Relaxed structures from a DFT study of these cases, among others:
- a bilayer of ZrSSe (S-Zr-Se from the bottom) on ZrS2 in AbC AcB stacking; sites lettered from the bottom, anions in capitals, strained to a common lattice
- a bilayer of ZrSSe (S-Zr-Se from the bottom) on ZrS2 in AbC BaC stacking; sites lettered from the bottom, anions in capitals, strained to a common lattice
- a bilayer of ZrSSe (S-Zr-Se from the bottom) on ZrS2 midway between AbC AcB and AbC BaC stacking; sites lettered from the bottom, anions in capitals, strained to a common lattice
- a bilayer of ZrSSe (S-Zr-Se from the bottom) on ZrS2 in AbC CbA stacking; sites lettered from the bottom, anions in capitals, strained to a common lattice
- a bilayer of ZrSSe (S-Zr-Se from the bottom) on ZrS2 sliding from AbC AcB to AbC BaC stacking; sites lettered from the bottom, anions in capitals, strained to a common lattice
- a bilayer of ZrSSe (S-Zr-Se from the bottom) on ZrS2 with its upper layer shifted 1/6 of the cell's long diagonal from AbC CbA stacking; sites lettered from the bottom, anions in capitals, strained to a common lattice
- a bilayer of ZrSSe (S-Zr-Se from the bottom) on ZrS2 with its upper layer shifted 5/12 of the cell's long diagonal from AbC CbA stacking; sites lettered from the bottom, anions in capitals, strained to a common lattice
- a bilayer of ZrSSe (S-Zr-Se from the bottom) on ZrS2 with its upper layer shifted 7/12 of the cell's long diagonal from AbC CbA stacking; sites lettered from the bottom, anions in capitals, strained to a common lattice

They can include metastable forms, forms that only their symmetry keeps from distorting, and reference structures, such as a clean host or a free molecule. Many lattices were held, and may come from another functional.

A free-standing sheet (3 S, 1 Se and 2 Zr atoms), relaxed in r2SCAN+rVV10:
6
Lattice="3.2078 -1.852 0 3.2078 1.852 0 0 0 24" pbc="T T F"
S 0 0 7.274
Zr 2.139 0 8.704
S 4.277 0 10.132
S 4.277 0 13.692
Zr 2.139 0 15.093
Se 0 0 16.726

A free-standing sheet (3 S, 1 Se and 2 Zr atoms), relaxed in r2SCAN+rVV10 with the layers' lateral shift held:
6
Lattice="3.2078 -1.852 0 3.2078 1.852 0 0 0 24" pbc="T T F"
S 0 0 7.383
Zr 2.142 0 8.812
S 4.274 0 10.241
S 5.35 0 13.584
Zr 3.205 0 14.985
Se 1.069 0 16.617

A free-standing sheet (3 S, 1 Se and 2 Zr atoms), relaxed in r2SCAN+rVV10:
6
Lattice="3.2078 -1.852 0 3.2078 1.852 0 0 0 24" pbc="T T F"
S 0 0 7.519
Zr 2.139 0 8.949
S 4.277 0 10.378
S 0 0 13.447
Zr 4.277 0 14.849
Se 2.139 0 16.481

A free-standing sheet (3 S, 1 Se and 2 Zr atoms), relaxed in r2SCAN+rVV10 with the layers' lateral shift held:
6
Lattice="3.2078 -1.852 0 3.2078 1.852 0 0 0 24" pbc="T T F"
S 6.415 0 7.498
Zr 2.138 0 8.927
S 4.278 0 10.357
S 0.533 0 13.468
Zr 4.813 0 14.87
Se 2.673 0 16.502

A free-standing sheet (3 S, 1 Se and 2 Zr atoms), relaxed in r2SCAN+rVV10 with the layers' lateral shift held:
6
Lattice="3.2078 -1.852 0 3.2078 1.852 0 0 0 24" pbc="T T F"
S 0 0 7.479
Zr 2.139 0 8.909
S 4.277 0 10.338
S 1.069 0 13.487
Zr 5.347 0 14.888
Se 3.207 0 16.521

A free-standing sheet (3 S, 1 Se and 2 Zr atoms), relaxed in r2SCAN+rVV10 with the layers' lateral shift held:
6
Lattice="3.2078 -1.852 0 3.2078 1.852 0 0 0 24" pbc="T T F"
S 0 0 7.498
Zr 2.14 0 8.927
S 4.275 0 10.357
S 1.605 0 13.468
Zr 5.881 0 14.87
Se 3.741 0 16.502

A free-standing sheet (3 S, 1 Se and 2 Zr atoms), relaxed in r2SCAN+rVV10:
6
Lattice="3.2078 -1.852 0 3.2078 1.852 0 0 0 24" pbc="T T F"
S 0 0 7.52
Zr 2.139 0 8.949
S 4.277 0 10.379
S 2.139 0 13.446
Zr 0 0 14.848
Se 4.277 0 16.48

A free-standing sheet (3 S, 1 Se and 2 Zr atoms), relaxed in r2SCAN+rVV10 with the layers' lateral shift held:
6
Lattice="3.2078 -1.852 0 3.2078 1.852 0 0 0 24" pbc="T T F"
S 0 0 7.383
Zr 2.135 0 8.813
S 4.281 0 10.242
S 3.205 0 13.583
Zr 1.071 0 14.984
Se 5.347 0 16.617

A free-standing sheet (3 S, 1 Se and 2 Zr atoms), relaxed in rev-vdW-DF2:
6
Lattice="3.1913 -1.8425 0 3.1913 1.8425 0 0 0 24" pbc="T T F"
S 0 0 7.299
Zr 2.128 0 8.743
S 4.255 0 10.188
S 4.255 0 13.632
Zr 2.128 0 15.044
Se 0 0 16.701

A free-standing sheet (3 S, 1 Se and 2 Zr atoms), relaxed in rev-vdW-DF2 with the layers' lateral shift held:
6
Lattice="3.1913 -1.8425 0 3.1913 1.8425 0 0 0 24" pbc="T T F"
S 0 0 7.398
Zr 2.13 0 8.842
S 4.252 0 10.287
S 5.322 0 13.532
Zr 3.188 0 14.946
Se 1.063 0 16.603

A free-standing sheet (3 S, 1 Se and 2 Zr atoms), relaxed in rev-vdW-DF2:
6
Lattice="3.1913 -1.8425 0 3.1913 1.8425 0 0 0 24" pbc="T T F"
S 0 0 7.525
Zr 2.128 0 8.969
S 4.255 0 10.415
S 0 0 13.404
Zr 4.255 0 14.818
Se 2.128 0 16.475

A free-standing sheet (3 S, 1 Se and 2 Zr atoms), relaxed in rev-vdW-DF2 with the layers' lateral shift held:
6
Lattice="3.1913 -1.8425 0 3.1913 1.8425 0 0 0 24" pbc="T T F"
S 6.382 0 7.502
Zr 2.128 0 8.946
S 4.256 0 10.392
S 0.53 0 13.428
Zr 4.789 0 14.842
Se 2.659 0 16.498

A free-standing sheet (3 S, 1 Se and 2 Zr atoms), relaxed in rev-vdW-DF2 with the layers' lateral shift held:
6
Lattice="3.1913 -1.8425 0 3.1913 1.8425 0 0 0 24" pbc="T T F"
S -0.001 0 7.485
Zr 2.129 0 8.929
S 4.254 0 10.375
S 1.063 0 13.445
Zr 5.321 0 14.859
Se 3.19 0 16.516

A free-standing sheet (3 S, 1 Se and 2 Zr atoms), relaxed in rev-vdW-DF2 with the layers' lateral shift held:
6
Lattice="3.1913 -1.8425 0 3.1913 1.8425 0 0 0 24" pbc="T T F"
S 0 0 7.503
Zr 2.13 0 8.947
S 4.253 0 10.393
S 1.596 0 13.427
Zr 5.851 0 14.841
Se 3.722 0 16.498

A free-standing sheet (3 S, 1 Se and 2 Zr atoms), relaxed in rev-vdW-DF2:
6
Lattice="3.1913 -1.8425 0 3.1913 1.8425 0 0 0 24" pbc="T T F"
S 0 0 7.527
Zr 2.128 0 8.971
S 4.255 0 10.416
S 2.128 0 13.402
Zr 0 0 14.817
Se 4.255 0 16.474

A free-standing sheet (3 S, 1 Se and 2 Zr atoms), relaxed in rev-vdW-DF2 with the layers' lateral shift held:
6
Lattice="3.1913 -1.8425 0 3.1913 1.8425 0 0 0 24" pbc="T T F"
S 0 0 7.398
Zr 2.124 0 8.843
S 4.259 0 10.288
S 3.188 0 13.532
Zr 1.066 0 14.945
Se 5.32 0 16.602

A free-standing sheet (3 S, 1 Se and 2 Zr atoms), relaxed in optB86b-vdW:
6
Lattice="3.1872 -1.8401 0 3.1872 1.8401 0 0 0 24" pbc="T T F"
S 0 0 7.292
Zr 2.125 0 8.739
S 4.25 0 10.186
S 4.25 0 13.634
Zr 2.125 0 15.049
Se 0 0 16.708

A free-standing sheet (3 S, 1 Se and 2 Zr atoms), relaxed in optB86b-vdW with the layers' lateral shift held:
6
Lattice="3.1872 -1.8401 0 3.1872 1.8401 0 0 0 24" pbc="T T F"
S 0 0 7.39
Zr 2.128 0 8.837
S 4.246 0 10.284
S 5.316 0 13.536
Zr 3.184 0 14.951
Se 1.062 0 16.61

A free-standing sheet (3 S, 1 Se and 2 Zr atoms), relaxed in optB86b-vdW:
6
Lattice="3.1872 -1.8401 0 3.1872 1.8401 0 0 0 24" pbc="T T F"
S 0 0 7.517
Zr 2.125 0 8.963
S 4.25 0 10.412
S 0 0 13.408
Zr 4.25 0 14.824
Se 2.125 0 16.483

A free-standing sheet (3 S, 1 Se and 2 Zr atoms), relaxed in optB86b-vdW with the layers' lateral shift held:
6
Lattice="3.1872 -1.8401 0 3.1872 1.8401 0 0 0 24" pbc="T T F"
S 6.374 0 7.494
Zr 2.125 0 8.941
S 4.25 0 10.388
S 0.53 0 13.431
Zr 4.783 0 14.848
Se 2.656 0 16.506

A free-standing sheet (3 S, 1 Se and 2 Zr atoms), relaxed in optB86b-vdW with the layers' lateral shift held:
6
Lattice="3.1872 -1.8401 0 3.1872 1.8401 0 0 0 24" pbc="T T F"
S -0.001 0 7.477
Zr 2.126 0 8.923
S 4.249 0 10.371
S 1.062 0 13.448
Zr 5.314 0 14.865
Se 3.186 0 16.523

A free-standing sheet (3 S, 1 Se and 2 Zr atoms), relaxed in optB86b-vdW with the layers' lateral shift held:
6
Lattice="3.1872 -1.8401 0 3.1872 1.8401 0 0 0 24" pbc="T T F"
S 0 0 7.495
Zr 2.127 0 8.942
S 4.248 0 10.389
S 1.594 0 13.43
Zr 5.844 0 14.847
Se 3.717 0 16.505

A free-standing sheet (3 S, 1 Se and 2 Zr atoms), relaxed in optB86b-vdW:
6
Lattice="3.1872 -1.8401 0 3.1872 1.8401 0 0 0 24" pbc="T T F"
S 0 0 7.519
Zr 2.125 0 8.965
S 4.25 0 10.413
S 2.125 0 13.406
Zr 0 0 14.823
Se 4.25 0 16.482

A free-standing sheet (3 S, 1 Se and 2 Zr atoms), relaxed in optB86b-vdW with the layers' lateral shift held:
6
Lattice="3.1872 -1.8401 0 3.1872 1.8401 0 0 0 24" pbc="T T F"
S 0 0 7.391
Zr 2.121 0 8.838
S 4.254 0 10.285
S 3.184 0 13.535
Zr 1.064 0 14.951
Se 5.313 0 16.609

A free-standing sheet (3 S, 1 Se and 2 Zr atoms), relaxed in LDA:
6
Lattice="3.1447 -1.8156 0 3.1447 1.8156 0 0 0 24" pbc="T T F"
S 0 0 7.397
Zr 2.096 0 8.83
S 4.193 0 10.264
S 4.193 0 13.56
Zr 2.096 0 14.963
Se 0 0 16.603

A free-standing sheet (3 S, 1 Se and 2 Zr atoms), relaxed in LDA with the layers' lateral shift held:
6
Lattice="3.1447 -1.8156 0 3.1447 1.8156 0 0 0 24" pbc="T T F"
S -0.001 0 7.488
Zr 2.099 0 8.921
S 4.191 0 10.356
S 5.243 0 13.469
Zr 3.142 0 14.872
Se 1.049 0 16.512

A free-standing sheet (3 S, 1 Se and 2 Zr atoms), relaxed in LDA:
6
Lattice="3.1447 -1.8156 0 3.1447 1.8156 0 0 0 24" pbc="T T F"
S 0 0 7.612
Zr 2.096 0 9.044
S 4.193 0 10.482
S 0 0 13.343
Zr 4.193 0 14.748
Se 2.096 0 16.388

A free-standing sheet (3 S, 1 Se and 2 Zr atoms), relaxed in LDA with the layers' lateral shift held:
6
Lattice="3.1447 -1.8156 0 3.1447 1.8156 0 0 0 24" pbc="T T F"
S 6.289 0 7.592
Zr 2.097 0 9.025
S 4.193 0 10.462
S 0.523 0 13.363
Zr 4.72 0 14.767
Se 2.619 0 16.408

A free-standing sheet (3 S, 1 Se and 2 Zr atoms), relaxed in LDA with the layers' lateral shift held:
6
Lattice="3.1447 -1.8156 0 3.1447 1.8156 0 0 0 24" pbc="T T F"
S 6.288 0 7.576
Zr 2.099 0 9.009
S 4.192 0 10.446
S 1.047 0 13.379
Zr 5.244 0 14.784
Se 3.143 0 16.424

A free-standing sheet (3 S, 1 Se and 2 Zr atoms), relaxed in LDA with the layers' lateral shift held:
6
Lattice="3.1447 -1.8156 0 3.1447 1.8156 0 0 0 24" pbc="T T F"
S 6.289 0 7.595
Zr 2.099 0 9.027
S 4.191 0 10.464
S 1.572 0 13.361
Zr 5.767 0 14.766
Se 3.667 0 16.406

A free-standing sheet (3 S, 1 Se and 2 Zr atoms), relaxed in LDA:
6
Lattice="3.1447 -1.8156 0 3.1447 1.8156 0 0 0 24" pbc="T T F"
S 0 0 7.616
Zr 2.096 0 9.048
S 4.193 0 10.485
S 2.096 0 13.339
Zr 0 0 14.745
Se 4.193 0 16.385

A free-standing sheet (3 S, 1 Se and 2 Zr atoms), relaxed in LDA with the layers' lateral shift held:
6
Lattice="3.1447 -1.8156 0 3.1447 1.8156 0 0 0 24" pbc="T T F"
S 0.001 0 7.491
Zr 2.093 0 8.923
S 4.196 0 10.359
S 3.143 0 13.466
Zr 1.05 0 14.869
Se 5.241 0 16.51

A free-standing sheet (3 S, 1 Se and 2 Zr atoms), relaxed in r2SCAN+rVV10 with the layers' lateral shift held:
6
Lattice="3.2078 -1.852 0 3.2078 1.852 0 0 0 24" pbc="T T F"
S 3.207 1.85 7.44
Zr 2.139 -0.002 8.869
S 4.277 0.003 10.299
S 1.069 0.46 13.526
Zr 5.347 0.464 14.928
Se 3.207 0.465 16.56
